First-principles data

protolytic elimination of HF from MoF6 + HCl to form MoClF5 in the gas phase
functional: PW6B95-D3(BJ)//ωB97X-D3(BJ)
remark: the same calculation in ωB97M-V missed its lab check on activation energies; part of the path wasn't followed, so the barrier may be higher
activation enthalpy at 298 K relative to the separated reactants on the singlet surface: 86.9 kJ mol⁻¹

surface reaction SiH3N(C(CH3)(NCH(CH3)2))(CH(CH3)2)(ads) → iPr-amd(ads) + SiH3(ads) on NiSi2(111) with Si termination, iPr-amd: N,N'-diisopropylacetamidinate
functional: harmonic transition-state theory on rev-vdW-DF2
remark: this method missed its lab check on barriers
log10(kf/s⁻¹) at 200 °C: 7.5
log10(kf/s⁻¹) at 300 °C: 8.1
log10(kf/s⁻¹) at 400 °C: 8.5
base-10 logarithm of the per-site reverse rate constant in s⁻¹ at 300 °C and unit coverages: -1.3
log10 of the reactive sticking probability at 300 °C: -4.9